Task: estimate the DFT-r2SCAN result for a ZrNbN(001) slab (#129).
Answer: work function 2.96 eV

Task: estimate the DFT-r2SCAN result for the (11-23) surface of Ti3O2 (R-3c).
Answer: work function 3.61 eV

Task: estimate the DFT-r2SCAN result for a Fe$_2$Co$_3$Al(10$\bar{1}$2) slab (#164).
Answer: work function 4.82 eV

Q: What does DFT-PBEsol give for a Nb$_3$NiSi$_3$(113) slab (#12) (ISPIN = 1)?
A: The work function is 4.70 eV.